Computed values

Calculations on FeSi-type RuGe with PET-OMat-S (machine-learned potential) yield a volume of 14.6 Å^3/atom.

In experiments on NbYO4 (M fergusonite (monoclinic), C2/c), the highest zone-centre phonon is 832 cm⁻¹ (Raman-active modes only, Raman spectroscopy). Calculations on NbYO4 (P-4m2) with SevenNet-l3i5 (machine-learned potential) (remark: without LO-TO splitting) yield a highest optical phonon frequency at Γ of 635 cm⁻¹.

With PBE, we obtain for Ni3Co6V2Ti (R-3m) a volume of 11.2 Å^3/atom.

With mBJ, we obtain for Al3Ga2InN6 (P3m1) a mh* (harmonic average over directions) of 0.928 m_e.

With PBE, we obtain for ordered RuGe0.5Si0.5 (P2_1) (+0.8% axial strain in the [010] direction) a volume of 14.0 Å^3/atom.

Calculations on Hf2Ni12P7 (P-6) with PBE yield a largest on-site spin moment of 0.000 μ_B.

Calculations on AlIn3Sc2N6 (Pm) (+2% axial strain in the [100] direction) with PBEsol yield a volume of 11.6 Å^3/atom.

In the lab, unstrained ScN (rock-salt, Fm-3m) shows a smallest direct gap of 2.1 eV. With PBEsol, we obtain for ScN (F-43m) (constrained to the InN lattice) a computed lowest direct band-gap energy E_dir of 2.339 eV.

With PBE, we obtain for ordered Ta0.375Nb0.625N (P3m1) ((0001)-plane biaxial strain: -2.4%) a near-Fermi-level density of states (DOS, window half-width ≈ 0.4 eV) of 0.092 states/eV per atom.

Calculations on Ni2PtMn (Pmm2) with SevenNet-0 (machine-learned potential) yield a minimum optical phonon frequency ω_min at the Γ point (imaginary modes negative) of 75.49 cm⁻¹.

Calculations on Ruddlesden–Popper Sn2Ba3O7 with mBJ (remark: doubtful) yield a mh* (harmonic average over directions) of 1.843 m_e.

Calculations on VHfNa2O4 (P4/mmm) with PET-OMat-S (machine-learned potential) yield a bulk elastic modulus of 151 GPa.

With PBE, we obtain for rock-salt SnP a volume of 21.8 Å^3/atom.

Calculations on OsRe3Gd2 (P6_3/mmc) with PBE+U yield a volume of 18.8 Å^3/atom.

With PBE, we obtain for epsilon-FeSi (P2_13) (+1% (111) biaxial strain, out-of-plane dimension fixed) a strain-induced change in total energy of 3.445 meV atom⁻¹ and an average in-plane normal stress (+ tensile, − compressive) of 5.027 GPa.

Calculations on β-AgLi (Pm-3m) with LDA (remark: without LO-TO splitting) yield a highest optical phonon frequency at Γ of 356 cm⁻¹.

Calculations on AlBN2 (P3m1) with HSE06@PBE yield a computed lowest direct band-gap energy E_dir of 6.534 eV.

With r2SCAN+rVV10, we obtain for Cd2SnSiN4 (Pc) an average electron effective mass of 0.15 m_e.

With Stillinger-Weber (force field), we obtain for CdHg3STe3 (Pmm2) (+0.75% uniaxial strain along [100]) (remark: without LO-TO splitting) a highest optical phonon frequency at Γ of 325 cm⁻¹.

With PET-MAD-S 1.6 (machine-learned potential), we obtain for a sheet of GeSb2S4 (in-plane εxx = εyy = +0.5%) a strain-induced change in total energy of 0.242 meV atom⁻¹ and an average in-plane stress (tensile positive) of 0.414 N/m.

With PBEsol, we obtain for TiWO4 (Cmmm) (+1% axial strain in the [010] direction) a volume of 10.8 Å^3/atom.

With PBE+D3(BJ), we obtain for MoTiSe3Te (P3m1) a volumetric mass density of 6.621 g/cm³, a mean NN distance of 2.573 Å, a lattice parameter a of 3.416 Å, a unit cell dimension c of 12.62 Å and a mean distance between the titanium site and the 6 closest atoms of 2.551 Å.

With PBE+D3(BJ), we obtain for MoW3S2Se6 (Pm) (+4.5% strain along the [010] axis, no transverse cell relaxation) a mh* (harmonic average over directions) of 0.744 m_e, a strain-induced change in total energy of 21.75 meV atom⁻¹ and a σ_uniaxial (tensile > 0) of 7.837 GPa.

Calculations on Si7C3 (Imm2) (at 8 GPa) with GFN1-xTB (tight binding) yield a volume of 14.7 Å^3/atom.

Calculations on Pd3LaSe4 (Pm-3n) with PET-MAD-S 1.6 (machine-learned potential) yield a bulk elastic modulus of 97 GPa.

With HSE06, we obtain for Hg4S2SeTe (P3m1) a computed energy gap of 0.00 eV.

In the lab, NbN (phase not stated) shows a Debye temperature of 309 K. Calculations on δ′-NbN (P6_3/mmc) with MACE-MPA-0 (machine-learned potential) yield a Debye temperature ΘD from the average sound velocity of 661.4 K.

Calculations on HfSrSb2Te2 (P4mm) with PBE yield a formation energy per atom of -0.77 eV/atom.

With PBE+U, we obtain for CrPd2O4 (Fd-3m) a formation energy per atom of -0.98 eV/atom.

With GFN1-xTB (tight binding), we obtain for Sn2Si4CGe5 (P1) a Debye temperature ΘD from the average sound velocity of 317.0 K.

With PET-OMAD-S (machine-learned potential), we obtain for SrC2-I (+3% axial strain in the [110] direction) a strain-induced change in total energy of 4.389 meV atom⁻¹ and a σ_uniaxial (tensile > 0) of 2.398 GPa.

With WC, we obtain for YAl2 (Fd-3m) (on the lattice of LuAl2) (remark: without LO-TO splitting) a highest optical phonon frequency at Γ of 447 cm⁻¹.